VNi$_{3}$GeSi$_{3}$ [Pm, #6] was studied in GGA-PBE, where its E$_{form}$ equals -0.33 eV/atom.
Within GGA-PBE, RhCo$_{2}$Ni [Pmm2, #25] is found to have an E$_{form}$ of 0.02 eV/atom.
Within r2SCAN+rVV10, silver aluminium telluride [Amm2, #38] (remark: doubtful: it includes the strain energy of another functional's geometry) is found to have an E$_{form}$ of -0.15 eV/atom.
Within r²SCAN, Ru$_{4}$Rh$_{2}$CoNiAl$_{8}$ [Cmmm, #65] (remark: doubtful: it includes the strain energy of another functional's geometry) is found to have an E$_{form}$ of -0.83 eV/atom.
Within DFT-LDA, Ti$_{2}$NiCu [P2$_{1}$/m, #11] is found to have an E$_{form}$ of -0.26 eV/atom.
Be3MgO4 [Amm2] was studied in r2SCAN+rVV10 (remark: doubtful: it includes the strain energy of another functional's geometry), where its E$_{form}$ equals -2.85 eV/atom.
Within GGA-PBEsol, GaAlNSb [P3m1, #156] (remark: doubtful: it includes the strain energy of another functional's geometry) is found to have an E$_{form}$ of -0.14 eV/atom.
Within GGA-PBE, ordered Sn$_{0.5}$Si$_{0.5}$O$_{2}$ [P-3m1, #164] (remark: doubtful) is found to have an E$_{form}$ of -1.84 eV/atom.
Within GGA-PBE, Ge$_{5}$Si$_{7}$ [P3m1, #156] is found to have an E$_{form}$ of 0.04 eV/atom.
Within PET-OMAD-S (machine-learned potential), Li2SrTa2S7 [I4/mmm] is found to have an E$_{form}$ of -1.18 eV/atom.
Within GGA-PBE, Ru$_{2}$CoPtSi$_{8}$ [R3m, #160] (remark: doubtful: it includes the strain energy of another functional's geometry) is found to have an E$_{form}$ of -0.35 eV/atom.
Zn$_{2}$BiBr [R-3m, #166] was studied in MACE-MPA-0 (machine-learned potential) (remark: doubtful: it relaxed to a cell whose proportions differ from the given one's by over 8%), where its E$_{form}$ equals -0.14 eV/atom.
Ir3Co5Si8 [Cm] was studied in MACE-MPA-0 (machine-learned potential), where its E$_{form}$ equals -0.58 eV/atom.
Within rev-vdW-DF2, CoFeSe$_{2}$ [P-4m2, #115] is found to have an E$_{form}$ of -0.30 eV/atom.
Within GGA-PBE, MgScAgTl [F-43m, #216] is found to have an E$_{form}$ of -0.25 eV/atom.
Within PET-OMat-S (machine-learned potential), Co2NiSi6 [P-3m1] is found to have an E$_{form}$ of -0.44 eV/atom.
Within revTPSS, ordered CdS$_{0.25}$Te$_{0.75}$ [Pm, #6] (remark: doubtful: it includes the strain energy of another functional's geometry) is found to have an E$_{form}$ of -0.30 eV/atom.
Within r²SCAN, ordered HfS$_{0.5}$Se$_{1.5}$ [P-3m1, #164] (P-3m1 atomic arrangement with 25% mixed pairs) (remark: doubtful: it includes the strain energy of another functional's geometry) is found to have an E$_{form}$ of -1.61 eV/atom.
Ru$_{2}$IrNiSi$_{8}$ [P2/m, #10] was studied in r²SCAN, where its E$_{form}$ equals -0.36 eV/atom.
Within PET-OMat-S (machine-learned potential), VMnB [Fmmm, #69] is found to have an E$_{form}$ of -0.48 eV/atom.
ordered W$_{0.25}$Mo$_{0.75}$S$_{2}$ [P-6m2, #187] was studied in rSCAN (remark: doubtful: it includes the strain energy of another functional's geometry), where its E$_{form}$ equals -0.99 eV/atom.
W$_{2}$TiRuO$_{8}$ [Pm, #6] was studied in r²SCAN (remark: doubtful: it includes the strain energy of another functional's geometry), where its E$_{form}$ equals -2.15 eV/atom.
Y$_{5}$Bi$_{3}$ [P6$_{3}$/mcm, #193] was studied in WC (remark: doubtful: it includes the strain energy of another functional's geometry), where its E$_{form}$ equals -0.82 eV/atom.
ordered Sn$_{0.25}$Ge$_{0.75}$Se [Pm, #6] was studied in rev-vdW-DF2, where its E$_{form}$ equals -0.30 eV/atom.